Calculated properties

With PBE, we obtain for PdSe (space group P42/m) a unit cell dimension a of 6.838 Å, a c of 7.009 Å, a density of 7.513 g/cc, a mean NN distance of 2.469 Å, a shortest Pd–neighbor distance in the first coordination shell of 2.460 Å and a maximum first-shell bond length around palladium of 2.493 Å. Experimentally, it has a = 6.73, c = 6.91 Å (B34) and a density of 7.8 g/cm³.
With PBEsol, we obtain for ScGaAl2N4 (space group Pm) a shortest Al–neighbor distance in the first coordination shell of 1.879 Å and a maximum first-shell bond length around aluminum of 1.943 Å.
With r2SCAN, we obtain for As3N5 (space group Imm2) a volume of 11.4 A^3/atom.
Calculations on trigonal Ce2YScO6 (space group No. 156) with SevenNet-0 (machine-learned potential) yield an E_f of -3.37 eV per atom.
Calculations on tetragonal ordered Ta0.5Nb0.5Ru (space group No. 123) with MACE-MPA-0 (machine-learned potential) yield a minimum optical phonon frequency ω_min at the Γ point (imaginary modes negative) of 74.58 cm⁻¹.
With PBEsol, we obtain for W (space group Im-3m) a K0 of 326 GPa. Measurements on it find a bulk modulus of 310 GPa (soft).
With BLYP, we obtain for hexagonal close-packed palladium a minimum optical phonon frequency ω_min at the Γ point (imaginary modes negative) of 50.84 cm⁻¹.
With SevenNet-l3i5 (machine-learned potential), we obtain for monoclinic Hf2NbVN4 (space group No. 12) (uniaxial strain ∥ [010]: -0.8%) a volume of 10.8 A^3/atom.